Formula; Symmetry; Case; Theory; Result
rutile hafnia; P42/mnm; (001) surface, 8.0 Å film; LDA; "mean distance to the nearest neighbour 1.976 Å; distance between the film's outermost nuclei 6.311 Å; shortest distance between two atoms 1.925 Å"
vacancy-ordered double perovskite Cs2PbCl6; Fm-3m; (110) surface, 7.7 Å film; PBE; "mean distance to the nearest neighbour 2.801 Å; distance between the film's outermost nuclei 7.176 Å; shortest distance between two atoms 2.550 Å"
rhombohedral ordered ZnS0.8Se0.2; R3m; (11-20) surface, 7.7 Å film; PBEsol; "mean distance to the nearest neighbour 2.277 Å; distance between the film's outermost nuclei 6.494 Å; shortest distance between two atoms 2.238 Å"
gamma-P3N5; Imm2; (100) surface, 5.2 Å film; r2SCAN; "mean distance to the nearest neighbour 1.560 Å; distance between the film's outermost nuclei 5.125 Å; shortest distance between two atoms 1.407 Å"
monoclinic TiHf5C6; C2/m; (100) surface, 14.5 Å film; PBEsol; "mean distance to the nearest neighbour 2.223 Å; distance between the film's outermost nuclei 12.88 Å; shortest distance between two atoms 2.149 Å"
TiAl2N3; Pmmn; (010) surface, 8.2 Å film; PBEsol; "mean distance to the nearest neighbour 2.003 Å; distance between the film's outermost nuclei 6.301 Å; shortest distance between two atoms 1.931 Å"
β-GaSe; P63/mmc; sheet, 4 layers; PBE+D3(BJ); "mean distance to the nearest neighbour 2.467 Å; height between the outermost atoms 28.78 Å; mean spacing of the layers 7.983 Å"
beta-MgCl2; P-3m1; sheet, 2 layers; rVV10; "mean distance to the nearest neighbour 2.522 Å; height between the outermost atoms 8.575 Å; mean spacing of the layers 5.812 Å"
PdSe2; Pa-3; (010) surface, 9.4 Å film; PBE; "mean distance to the nearest neighbour 2.474 Å; distance between the film's outermost nuclei 7.871 Å; shortest distance between two atoms 2.399 Å"
monoclinic SnCoNa2O4; C2/m; (010) surface, 7.9 Å film; PBE; "mean distance to the nearest neighbour 2.065 Å; distance between the film's outermost nuclei 6.421 Å; shortest distance between two atoms 1.795 Å"
NaLiO8Cl2; Amm2; (010) surface, 10.2 Å film; PBE; "mean distance to the nearest neighbour 1.580 Å; distance between the film's outermost nuclei 9.297 Å; shortest distance between two atoms 1.431 Å"
monoclinic Al3Ag; C2/m; (001) surface, 5.0 Å film; PBE; "mean distance to the nearest neighbour 2.654 Å; distance between the film's outermost nuclei 2.885 Å; shortest distance between two atoms 2.612 Å"